Task: estimate the r2SCAN result for Ca2Pd4GaSi3 in P-4m2.
Answer: average atomic basin volume of calcium from Bader analysis 13.3 Å^3, average atomic basin volume of palladium from Bader analysis 21.6 Å^3, average atomic basin volume of gallium from Bader analysis 15.4 Å^3 and average atomic basin volume of silicon from Bader analysis 16.3 Å^3

Task: estimate the r2SCAN result for CaIrB in Cmce.
Answer: average atomic basin volume of calcium from Bader analysis 14.1 Å^3, average atomic basin volume of iridium from Bader analysis 28.3 Å^3 and average atomic basin volume of boron from Bader analysis 11.5 Å^3

Q: What does r2SCAN+U+rVV10 give for AuCu₂F₈ in No. 2?
A: The average atomic basin volume of copper from Bader analysis is 7.8 Å^3, the average atomic basin volume of gold from Bader analysis is 16.2 Å^3 and the average atomic basin volume of fluorine from Bader analysis is 13.5 Å^3.

Task: estimate the r2SCAN result for Ba4Cu2Si21 in Ama2.
Answer: average atomic basin volume of barium from Bader analysis 25.6 Å^3, average atomic basin volume of copper from Bader analysis 16.8 Å^3 and average atomic basin volume of silicon from Bader analysis 19.9 Å^3

Q: What does r2SCAN give for Ba₄Pd₃ in No. 220?
A: The average atomic basin volume of barium from Bader analysis is 30.0 Å^3 and the average atomic basin volume of palladium from Bader analysis is 38.8 Å^3.

Task: estimate the r2SCAN result for VW4Ir5 in P4/mmm.
Answer: average atomic basin volume of vanadium from Bader analysis 9.2 Å^3, average atomic basin volume of tungsten from Bader analysis 13.1 Å^3 and average atomic basin volume of iridium from Bader analysis 17.0 Å^3

Task: estimate the r2SCAN result for BaGa₂IrMg in No. 123.
Answer: average atomic basin volume of barium from Bader analysis 29.5 Å^3, average atomic basin volume of magnesium from Bader analysis 9.0 Å^3, average atomic basin volume of iridium from Bader analysis 35.3 Å^3 and average atomic basin volume of gallium from Bader analysis 22.3 Å^3

Task: estimate the r2SCAN result for AgF₅Li in No. 82.
Answer: average atomic basin volume of lithium from Bader analysis 3.2 Å^3, average atomic basin volume of silver from Bader analysis 10.7 Å^3 and average atomic basin volume of fluorine from Bader analysis 15.0 Å^3

Q: What does r2SCAN give for Ga₂Ge₂O₇ in No. 14?
A: The average atomic basin volume of gallium from Bader analysis is 8.0 Å^3, the average atomic basin volume of germanium from Bader analysis is 7.3 Å^3 and the average atomic basin volume of oxygen from Bader analysis is 14.4 Å^3.

Task: estimate the r2SCAN+U result for FeMg₁₄O₁₆V in No. 123.
Answer: average atomic basin volume of magnesium from Bader analysis 4.5 Å^3, average atomic basin volume of iron from Bader analysis 9.0 Å^3, average atomic basin volume of vanadium from Bader analysis 9.3 Å^3 and average atomic basin volume of oxygen from Bader analysis 13.8 Å^3

Q: What does r2SCAN give for FeSc₃ in No. 63?
A: The average atomic basin volume of scandium from Bader analysis is 15.9 Å^3 and the average atomic basin volume of iron from Bader analysis is 32.3 Å^3.

Task: estimate the r2SCAN result for Ca2AgAu2Zn in Ibam.
Answer: average atomic basin volume of calcium from Bader analysis 14.6 Å^3, average atomic basin volume of silver from Bader analysis 20.9 Å^3, average atomic basin volume of gold from Bader analysis 33.8 Å^3 and average atomic basin volume of zinc from Bader analysis 15.9 Å^3

Task: estimate the r2SCAN result for BaCaCuGe₂Si in No. 69.
Answer: average atomic basin volume of barium from Bader analysis 26.2 Å^3, average atomic basin volume of calcium from Bader analysis 15.6 Å^3, average atomic basin volume of copper from Bader analysis 20.7 Å^3, average atomic basin volume of germanium from Bader analysis 27.2 Å^3 and average atomic basin volume of silicon from Bader analysis 25.8 Å^3

Q: What does r2SCAN give for AgCdF₆Ga in No. 163?
A: The average atomic basin volume of silver from Bader analysis is 20.5 Å^3, the average atomic basin volume of cadmium from Bader analysis is 15.2 Å^3, the average atomic basin volume of gallium from Bader analysis is 6.5 Å^3 and the average atomic basin volume of fluorine from Bader analysis is 14.5 Å^3.

Q: What does r2SCAN give for As₅ScZr₄ in No. 71?
A: The average atomic basin volume of scandium from Bader analysis is 11.0 Å^3, the average atomic basin volume of zirconium from Bader analysis is 14.5 Å^3 and the average atomic basin volume of arsenic from Bader analysis is 26.9 Å^3.

Q: What does r2SCAN give for US2O9 in P-1?
A: The average atomic basin volume of uranium from Bader analysis is 14.9 Å^3, the average atomic basin volume of sulfur from Bader analysis is 3.7 Å^3 and the average atomic basin volume of oxygen from Bader analysis is 16.2 Å^3.

Q: What does r2SCAN give for Cr₂Ir₃Ru₃ in No. 6?
A: The average atomic basin volume of chromium from Bader analysis is 9.1 Å^3, the average atomic basin volume of ruthenium from Bader analysis is 13.9 Å^3 and the average atomic basin volume of iridium from Bader analysis is 16.2 Å^3.

Task: estimate the r2SCAN result for AuZn₂ in No. 63.
Answer: average atomic basin volume of gold from Bader analysis 20.5 Å^3 and average atomic basin volume of zinc from Bader analysis 12.6 Å^3

Task: estimate the r2SCAN+rVV10 result for Br₂EuH₆N₂ in No. 12.
Answer: average atomic basin volume of europium from Bader analysis 21.1 Å^3, average atomic basin volume of nitrogen from Bader analysis 19.9 Å^3, average atomic basin volume of hydrogen from Bader analysis 4.3 Å^3 and average atomic basin volume of bromine from Bader analysis 44.4 Å^3

Task: estimate the r2SCAN+U+rVV10 result for Cl₈Fe₂RbTl in No. 12.
Answer: average atomic basin volume of rubidium from Bader analysis 28.8 Å^3, average atomic basin volume of thallium from Bader analysis 32.6 Å^3, average atomic basin volume of iron from Bader analysis 11.1 Å^3 and average atomic basin volume of chlorine from Bader analysis 33.1 Å^3

Q: What does r2SCAN give for Al₆Cu₆In in No. 71?
A: The average atomic basin volume of copper from Bader analysis is 16.5 Å^3, the average atomic basin volume of indium from Bader analysis is 20.4 Å^3 and the average atomic basin volume of aluminum from Bader analysis is 11.0 Å^3.

Task: estimate the r2SCAN result for AsCuNb₂ in No. 11.
Answer: average atomic basin volume of niobium from Bader analysis 15.2 Å^3, average atomic basin volume of copper from Bader analysis 13.8 Å^3 and average atomic basin volume of arsenic from Bader analysis 18.4 Å^3

Q: What does r2SCAN give for AlGe₄La₂Pd₃ in No. 115?
A: The average atomic basin volume of lanthanum from Bader analysis is 21.7 Å^3, the average atomic basin volume of palladium from Bader analysis is 20.6 Å^3, the average atomic basin volume of aluminum from Bader analysis is 10.2 Å^3 and the average atomic basin volume of germanium from Bader analysis is 20.2 Å^3.

Task: estimate the r2SCAN result for NiPt₂Ru₂ in No. 139.
Answer: average atomic basin volume of nickel from Bader analysis 9.9 Å^3, average atomic basin volume of ruthenium from Bader analysis 13.1 Å^3 and average atomic basin volume of platinum from Bader analysis 16.2 Å^3

Q: What does r2SCAN+rVV10 give for C₈H₉NO₄S in No. 2?
A: The average atomic basin volume of carbon from Bader analysis is 10.0 Å^3, the average atomic basin volume of hydrogen from Bader analysis is 5.4 Å^3, the average atomic basin volume of oxygen from Bader analysis is 17.7 Å^3, the average atomic basin volume of nitrogen from Bader analysis is 13.4 Å^3 and the average atomic basin volume of sulfur from Bader analysis is 5.5 Å^3.

Task: estimate the r2SCAN result for B₄In₂Ir₅ in No. 8.
Answer: average atomic basin volume of iridium from Bader analysis 17.3 Å^3, average atomic basin volume of indium from Bader analysis 15.7 Å^3 and average atomic basin volume of boron from Bader analysis 7.3 Å^3

Q: What does r2SCAN give for ordered Ni₃Ga₀.₅Al₀.₅ in No. 123?
A: The average atomic basin volume of nickel from Bader analysis is 12.1 Å^3, the average atomic basin volume of gallium from Bader analysis is 10.9 Å^3 and the average atomic basin volume of aluminum from Bader analysis is 5.0 Å^3.

Task: estimate the r2SCAN+rVV10 result for C₁₄H₁₄MnN₂O₅S₂ in No. 15.
Answer: average atomic basin volume of nitrogen from Bader analysis 13.9 Å^3, average atomic basin volume of hydrogen from Bader analysis 5.4 Å^3, average atomic basin volume of manganese from Bader analysis 10.1 Å^3, average atomic basin volume of carbon from Bader analysis 9.6 Å^3, average atomic basin volume of oxygen from Bader analysis 16.6 Å^3 and average atomic basin volume of sulfur from Bader analysis 25.0 Å^3

Task: estimate the r2SCAN+U result for Mo₂O₁₂Y₅ in No. 31.
Answer: average atomic basin volume of yttrium from Bader analysis 12.6 Å^3, average atomic basin volume of molybdenum from Bader analysis 9.5 Å^3 and average atomic basin volume of oxygen from Bader analysis 14.1 Å^3

Task: estimate the r2SCAN+rVV10 result for As₁₆Te₃ in No. 166.
Answer: average atomic basin volume of arsenic from Bader analysis 22.1 Å^3 and average atomic basin volume of tellurium from Bader analysis 30.6 Å^3

Task: estimate the r2SCAN+rVV10 result for Ba2GeAsP in P21/m.
Answer: average atomic basin volume of barium from Bader analysis 28.9 Å^3, average atomic basin volume of germanium from Bader analysis 22.7 Å^3, average atomic basin volume of arsenic from Bader analysis 40.3 Å^3 and average atomic basin volume of phosphorus from Bader analysis 32.1 Å^3

Q: What does r2SCAN+rVV10 give for CsMgBiPo3 in P21/m?
A: The average atomic basin volume of cesium from Bader analysis is 40.8 Å^3, the average atomic basin volume of magnesium from Bader analysis is 8.0 Å^3, the average atomic basin volume of bismuth from Bader analysis is 29.0 Å^3 and the average atomic basin volume of polonium from Bader analysis is 54.8 Å^3.